First-principles data

1. (110)-oriented WNi2 surface (Immm), slab thickness = 4.2 Å: hybrid DFT (HSE06) (remark: doubtful: it includes the strain energy of another functional's geometry) surface energy 2.54 J/m2
2. (110)-oriented Ti4AuZn surface (P4/mmm), slab thickness = 6.4 Å: r²SCAN+SOC (remark: doubtful: it includes the strain energy of another functional's geometry) surface energy 2.10 J/m2
3. (10-11)-oriented Ca2SF2 surface (P-3m1), slab thickness = 9.0 Å: DFT (r2SCAN) surface energy 1.31 J/m2
4. (11-20)-oriented InAlAsSb surface (P3m1), slab thickness = 10.8 Å: DFT (LDA) (remark: doubtful: it includes the strain energy of another functional's geometry) surface energy 0.52 J/m2
5. (110)-oriented Nb2MnPd surface (P4/mmm), slab thickness = 4.1 Å: DFT (r2SCAN) surface energy 2.20 J/m2
6. LiO3 (Imm2), (100) surface, 6.8 Å film: DFT (r2SCAN) surface energy 0.37 J/m2
7. Cs3H2F (I4/mmm), (100) surface, 6.5 Å film: PET-MAD-S 1.6 (machine-learned potential) surface energy 0.28 J/m2
8. (110)-oriented Ag2PbBr4 surface (C2/m), slab thickness = 8.5 Å: HSE03 (remark: doubtful: it includes the strain energy of another functional's geometry) surface energy 0.11 J/m2
9. (100)-oriented In4AlP2Sb3 surface (C2), slab thickness = 4.9 Å: DFT (r2SCAN) surface energy 0.77 J/m2
10. (0001)-oriented MoPt3Ni3 surface (P63/m), slab thickness = 10.7 Å: hybrid DFT (HSE06) (remark: doubtful: it includes the strain energy of another functional's geometry) surface energy 1.93 J/m2
11. NaBeP (P4/nmm), (100) surface, 9.4 Å film: r²SCAN+D4 surface energy 0.69 J/m2
12. (10-11)-oriented Cu3Si2 surface (R-3m), slab thickness = 4.6 Å: DFT (r2SCAN) surface energy 1.10 J/m2
13. (100)-oriented Ba4CaF10 surface (I4/m), slab thickness = 9.5 Å: r²SCAN+SOC (remark: doubtful: it includes the strain energy of another functional's geometry) surface energy 0.97 J/m2
14. (10-10)-oriented Co3Si2 surface (P-3m1), slab thickness = 9.7 Å: HISS (remark: doubtful: it includes the strain energy of another functional's geometry) surface energy 3.40 J/m2
15. (001)-oriented MgSi2O5 surface (Cmcm), slab thickness = 4.8 Å: HSE12s (remark: doubtful: it includes the strain energy of another functional's geometry) surface energy 1.01 J/m2
16. (11-20)-oriented SrHOI surface (P63mc), slab thickness = 10.5 Å: DFT (r2SCAN) surface energy 0.32 J/m2
17. Zr2PtPdGa2 (P-6m2), (11-20) surface, 11.2 Å film: MACE-MPA-0 (machine-learned potential) surface energy 1.62 J/m2
18. (101)-oriented Ta3Mo2Rh surface (P4/mmm), slab thickness = 9.1 Å: MACE-MPA-0 (machine-learned potential) surface energy 2.90 J/m2
19. (110)-oriented LaY4Au5 surface (P4/mmm), slab thickness = 7.5 Å: r²SCAN+SOC (remark: doubtful: it includes the strain energy of another functional's geometry) surface energy 1.04 J/m2
20. (11-20)-oriented Sc2PAs surface (R-3m), slab thickness = 5.6 Å: DFT (r2SCAN) surface energy 1.67 J/m2
21. (010)-oriented Sc2HfPd3Ge3 surface (Amm2), slab thickness = 11.6 Å: rev-vdW-DF2 (remark: doubtful: it includes the strain energy of another functional's geometry) surface energy 1.82 J/m2
22. (0001)-oriented Rh7Ni2 surface (P-31m), slab thickness = 12.8 Å: DFT-PBEsol surface energy 2.29 J/m2
23. (11-20)-oriented PtPd surface (P-6m2), slab thickness = 6.8 Å: DFT-PBEsol surface energy 2.09 J/m2
24. (101)-oriented Fe5CoNi4 surface (P4/m), slab thickness = 8.9 Å: HISS (remark: doubtful: it includes the strain energy of another functional's geometry) surface energy 2.04 J/m2
25. (10-10)-oriented Hf2NiAsP surface (P63/mmc), slab thickness = 9.8 Å: MACE-MPA-0 (machine-learned potential) surface energy 1.77 J/m2
26. (110)-oriented La5AgIn4 surface (P4/mmm), slab thickness = 5.2 Å: DFT (r2SCAN) surface energy 0.75 J/m2
27. (010)-oriented Pt5NiGe3 surface (Amm2), slab thickness = 5.8 Å: DFT (r2SCAN) surface energy 1.31 J/m2
28. (100)-oriented TiPt3 surface (I4/mmm), slab thickness = 7.8 Å: HISS (remark: doubtful: it includes the strain energy of another functional's geometry) surface energy 2.58 J/m2
29. (010)-oriented LaTeO4F surface (C2/m), slab thickness = 7.6 Å: r²SCAN+D3(BJ)-ATM surface energy 0.44 J/m2
30. (110)-oriented NbWMo surface (C2/m), slab thickness = 7.8 Å: DFT (r2SCAN) surface energy 3.32 J/m2
31. titanium aluminide (TiAl) (Pmma), (010) facet, slab thickness = 5.8 Å: mBEEF (remark: doubtful: it includes the strain energy of another functional's geometry) surface energy 1.67 J/m2
32. triiron aluminide (Fe3Al) (P63/mmc), (10-10) facet, slab thickness = 8.8 Å: DFT-PBEsol surface energy 2.22 J/m2